We ran PBEsol on Cu2 Ge1 Lu1 P1 (I4mm, no. 107) and found that its computed band gap is 0.00 eV.
We ran r2SCAN on NbWSi2C4 (P3m1) and found that its volume is 11.9 Å³ per atom.
When Mg2 N1 Sc1 (R-3m, no. 166) (in the unit cell of Mg2InN) is calculated with HSE06, the shear modulus (Hill average) is 34.13 GPa, the Young's modulus (Hill average) is 88.64 GPa, the elastic constant C11 is 169.5 GPa, the elastic constant C12 is 43.17 GPa, the elastic constant C13 is 32.50 GPa and the elastic constant C33 is 117.5 GPa.
When S3 Sr1 Y2 (P-3m1, no. 164) (P-3m1-type order, 17% pairs of dissimilar atoms) is calculated with WC, the density of states within about 0.4 eV of the Fermi level is 0.333 states/eV per atom.
We ran PBEsol on Au1 Ga1 La1 (P63/mmc, no. 194) and found that its density of states within about 0.2 eV of the Fermi level is 0.724 states/eV per atom, its shear modulus (Hill average) is 37.21 GPa, its Young's modulus (Hill average) is 96.66 GPa, its Poisson's ratio (Hill average) is 0.299, its longitudinal speed of sound in a polycrystal is 3.626 km/s and its transverse speed of sound in a polycrystal is 1.942 km/s.
We ran r2SCAN on Co1 Ni1 P4 V2 (P-3m1, no. 164) and found that its volume is 12.7 Å³ per atom.
When Ba2CuB2O6 (R-3m) is calculated with PBEsol+DMFT, the largest lasting moment of a d shell in the paramagnet is 0.932 μB and the largest instantaneous moment of a d shell is 0.968 μB.
We ran SCAN+rVV10 on Pt2Si3 (P-4c2) (remark: doubtful: it includes the strain energy of another functional's geometry) and found that its formation energy is -0.26 eV per atom.
When Nb2 S4 Te2 W1 (P3m1, no. 156) is calculated with r²SCAN+D3(BJ), the density of states within about 0.2 eV of the Fermi level is 0.818 states/eV per atom.
We ran PBEsol on Ge4 Pd3 Ru1 (Pm, no. 6) ((001) plane strained biaxially by +2%) and found that its volume is 15.7 Å³ per atom.
When Al1 Ni1 Ta6 (Pm-3, no. 200) is calculated with r2SCAN, the volume is 16.8 Å³ per atom.
When C2N2 (Pbca) (+1% biaxial strain in the (001) plane) is calculated with r²SCAN+D4, the computed band gap is 5.16 eV.